First-principles data

pristine TiN(100), reaction Ru(tmm)(CO)3 → Ru(tmm)(CO)2* + CO* (Ru(tmm)(CO)3 = tricarbonyl(trimethylenemethane)ruthenium) at a full inhibitor layer of phenol (bound by phenol → C6H5O* + ½ H2; 5.6 per nm²), less one molecule per cell,, slab cell with a surface area of 1.78 nm² by optB88-vdW//r2SCAN+rVV10 (remark: not checked against measurements; from a constrained structure, not a true saddle) => transition-state level, with the zero of energy at the separated reactants 3.69 eV, Ea from the adsorbed state 4.60 eV, shift of the transition-state energy by the inhibitor, inhibited less uninhibited surface, each at its best site 4.27 eV
bare ruthenium(0001), reaction [C4H10Si]* + Ru(tmm)(CO)3 → [C4H10Si]Ru(tmm)(CO)2* + CO (Ru(tmm)(CO)3 = tricarbonyl(trimethylenemethane)ruthenium) at a full inhibitor layer of butylsilane (bound by SiH3(nBu) → SiC4H10* + H2; 6.3 per nm²), slab cell with a surface area of 1.57 nm² by r2SCAN+rVV10 (remark: not checked against measurements; from a constrained structure, not a true saddle; the reference layer relaxed to a lower form) => transition-state level, with the zero of energy at the separated reactants 9.20 eV, Ea from the adsorbed state 9.58 eV